Computed values

trigonal AgC₂N₃ (space group P3₁21, trigonal), under uniaxial strain of +3% in the [11̄00] direction, other dimensions fixed by DFT (r2SCAN) → strain energy 0.683 meV per atom, axial stress under uniaxial loading (tensile positive) 0.469 GPa
Zr₃GeO₈ (space group Pmmm, orthorhombic) by vdW-DF-cx → reciprocal of the direction-averaged inverse hole effective mass 2.076 mₑ